Computed values

the gas-phase reaction Zn(N(CH3)2)(C2H5) → ZnH(N(CH3)2) + C2H4 by ωB97M-V//PBE0-D3(BJ) (remark: not checked against measurements) => enthalpy of reaction at 298 K 99.1 kJ mol⁻¹
Al3Sc (Pm-3m), free-standing 1.18 nm thick (111) film, 5 atomic layers by r2SCAN => relaxed interlayer spacing d_1,2 (layers numbered from the top) 2.419 Å, relaxed interlayer spacing d_2,3 (layers numbered from the top) 2.381 Å, relaxed interlayer spacing d_3,4 (layers numbered from the top) 2.381 Å
the gas-phase dissociative electron attachment e⁻ + Al(nPr)Cl2 → Al(nPr)Cl + Cl⁻ by PBE0-D3(BJ)//ωB97X-D3(BJ) (remark: not checked against measurements) => thermodynamic energy threshold E_thr at 0 K 1.44 eV
Cd on W's site in free-standing monolayer 2H-WSe2 by rev-vdW-DF2 (remark: not checked against measurements) => formation energy of the neutral defect relative to bulk hcp Cd and bulk bcc W 4.56 eV
amorphous SiO2 with 4.1 OH/nm², inhibitor layer of 3-hexyne (bound by hexyne + H* → C6H11*), 1.45 nm² slab cell, inhibitor loading 0.7 molecules/nm² by r2SCAN+rVV10 (remark: one patch of a glass that a learned potential made; the slab has a lower form; this layer may not form) => slab E_HOMO (vacuum level = 0) -6.20 eV, slab CBM vs. vacuum -1.97 eV
GaN (wurtzite), Gd content 4.17% of cation sites, zero pressure, one Ga46Gd2N48 SQS by r2SCAN+rVV10 (remark: this method missed its lab check) => ε_∞ perpendicular to c 5.53, ε_zz^∞ (z ∥ c) 5.67
splitting of Ir(CH3)F5* into IrF5* + CH3* on the mixed aluminum/iridium-terminated IrAl(110) surface by RPBE//rev-vdW-DF2 (remark: only an estimate, as no saddle converged) => activation energy from the adsorbed reactant 1.70 eV
monoclinic ZrO2, space group P21/c, with Ti substituted on 25% of the cation sublattice, zero pressure, one Zr24Ti8O64 SQS by PBEsol (remark: not checked against measurements) => calculated E_gap (counting any defect levels) 2.77 eV
CH3NC(CH3)NCH(ads) → CH2NC(CH3)NCH(ads) + H(ads) on CoAl(110) with mixed Al/Co termination by harmonic transition-state theory on rev-vdW-DF2 (remark: this method missed its lab check on barriers) => log10(k_f/s⁻¹) at 200 °C 5.8, log10(k_f/s⁻¹) at 300 °C 6.9, log10(k_f/s⁻¹) at 400 °C 7.7, log10 k_b (s⁻¹ per site, unit coverages) at 300 °C 4.8
SiN:H (amorphous, H content 20 at.%, model Si44N62H26), one H2O molecule, most favorable site in one cell, center to nearest glass atom 2.04 Å before insertion, shortest contact after insertion 1.95 Å for O–H by r2SCAN+rVV10 (remark: not checked against measurements; the glass is a bond-switching model; for the intact gas, which may also react with the glass) => gas insertion energy E_ins (w.r.t. the free gas, negative for binding) -0.71 eV, vibrational zero-point contribution to the solution energy E_sol 0.08 eV
CH3CHCH2(ads) → CH3CHCH(ads) + H(ads) on NiAl(110) with mixed Al/Ni termination by RPBE//rev-vdW-DF2 => energy of the activated complex relative to the reactant in the gas phase 1.29 eV
Si(110), with one H on each top Si atom, etch step (*Si)(*SiH)2SiH + HBr(g) → (*Si)(*SiH)2SiBr + H2(g) (HBr replacing H), 1.25 nm² cell by HSE06-D3(BJ)//r2SCAN+rVV10 with a ωB97M-V cluster correction (remark: not checked against measurements; includes a rearrangement after desorption) => desorption energy E_des of the volatile product -0.72 eV
interstitial H near the interface of amorphous HfO2 on amorphous InGaZnO4, 5.4 Å into the amorphous InGaZnO4 from interface 2, bonded to 1 O at charge +1, bonded to 1 O at charge -1 by HSE06 (remark: one site in one model; one charge is only metastable; the H stays a proton, with its electrons on the stack's own atoms; its depth differs with its charge; this method missed its lab check; includes rebonding) => vertical transition level relative to the a-InGaZnO4 valence band maximum, q = 0 → +1 2.13 eV, structural relaxation energy after vertical charging, q = 0 to q = +1 2.02 eV, configuration coordinate displacement ΔQ for the +1/0 transition 15.1 amu^½ Å
the reaction CF2C(O)CC(CF3)O* → CF3C(O)CC(CF)O* + F* on Al-terminated θ-CuAl2(001) by harmonic transition-state theory on RPBE//rev-vdW-DF2 (remark: the surface itself rearranges) => log10(k_f/s⁻¹) at 200 °C 9.0, log10(k_f/s⁻¹) at 300 °C 9.7, log10(k_f/s⁻¹) at 400 °C 10.2, log10 k_b (s⁻¹ per site, unit coverages) at 300 °C -8.4
Ge (Fd-3m) with Al on 1.85% of the Ge sites (8.1×10²⁰ cm⁻³), periodic array of neutral dopants, at the undoped r2SCAN lattice, no spin-orbit coupling, conduction band edge taken at L by LAK on r2SCAN geometries (remark: not checked against measurements) => root-mean-square matrix element for hole scattering by dopants, multiplied by the cell volume, at wavevector transfer 0.64 Å⁻¹ and 0.47 eV from the band edge 19 eV Å³
NiRhP (P4/nmm, no. 129), geometry optimized at the r²SCAN level by r2SCAN + Boltzmann transport with a constant relaxation time (remark: this method missed its lab check on Hall coefficients for a constant mean free path; a component's sign depends on the scattering that is assumed) => ordinary low-field Hall coefficient R_H for B ∥ a at 295 K (negative for electrons) -2.23 ×10⁻¹⁰ m³/C, weak-field ordinary Hall constant at 295 K for a c-axis field (positive if hole-like) 4.46 ×10⁻¹⁰ m³/C, directional mean of the ordinary Hall coefficient for ω_cτ ≪ 1 at 295 K (R_H < 0 for electrons) 0.001 ×10⁻¹⁰ m³/C